DFT results

EAM (force field) predicts that monoclinic AlAu2Ag2 (C2/m) has a Debye temperature from elastic constants of 206.6 K. HSE06 gives orthorhombic SnTa5 (Cmmm) a Debye temperature from elastic constants of 290.8 K. vdW-DF2 gives NaK2I3 (P-3m1) a Debye temperature from elastic constants of 141.6 K. PBEsol predicts that orthorhombic GaAgSc (Imm2) has a Debye temperature from elastic constants of 336.8 K. HSE06 gives orthorhombic ordered Rb0.5Li0.5F (Cmcm) a Debye temperature from elastic constants of 322.3 K. PBEsol predicts that tetragonal ordered BeSe0.25Te0.75 (P-4m2) has a Debye temperature from elastic constants of 352.5 K. PBEsol predicts that hexagonal GaCuAg (P-6m2) has a Debye temperature from elastic constants of 280.7 K. r2SCAN gives monoclinic La2Ag2ON3 (Pm) a Debye temperature from elastic constants of 337.3 K. PBEsol gives orthorhombic MnVTa (Imma) a Debye temperature from elastic constants of 387.5 K. PBEsol predicts that rhombohedral CdCaO2 (R-3m) has a Debye temperature from elastic constants of 439.1 K. PBEsol gives tetragonal ordered Hf0.5Zr0.5Au (P4mm) a Debye temperature from elastic constants of 267.8 K. GFN1-xTB (tight binding) predicts that orthorhombic NbSi3CGe3 (Pmm2) has a Debye temperature from elastic constants of 289.5 K. HSE06 gives orthorhombic WGeSi (Cmmm) a Debye temperature from elastic constants of 563.4 K. PBEsol predicts that monoclinic RhV4 (C2/m) has a Debye temperature from elastic constants of 473.2 K. PBEsol gives GeSi4C5 (I-4m2) a Debye temperature from elastic constants of 1018 K. PBEsol predicts that cubic RhVTaTi (F-43m) has a Debye temperature from elastic constants of 349.6 K. PBEsol predicts that hexagonal ZnCsSb (P6_3/mmc) has a Debye temperature from elastic constants of 191.8 K. HSE06 gives SrIrZn2 (R3m) a Debye temperature from elastic constants of 206.9 K. PBEsol gives tetragonal La2SrS2H4 (I4/mmm) a Debye temperature from elastic constants of 394.8 K. PET-OMat-S (machine-learned potential) predicts that cubic Ru4CrV3 (Im-3m) has a Debye temperature from elastic constants of 403.7 K. PBEsol predicts that IrSnTe4 (C2/m) has a Debye temperature from elastic constants of 185.4 K. PBEsol gives trigonal Al2GaBSb4 (P3m1) a Debye temperature from elastic constants of 284.6 K. PBEsol predicts that hexagonal La2S2HF (P-6m2) has a Debye temperature from elastic constants of 385.7 K. r2SCAN gives RbSbO2 (C2/c) a Debye temperature from elastic constants of 217.1 K.